Computed values

Within hybrid DFT (HSE06), Zr3Ir6Fe2Co [C2/m] (remark: doubtful: the cell isn't fully relaxed) is found to have a net magnetic moment of 0.86 μB/atom.
WLuF6 [No. 225] was studied in SevenNet-0 (machine-learned potential), where its lowest optical phonon at the zone centre (negative if imaginary) equals -30.32 cm⁻¹.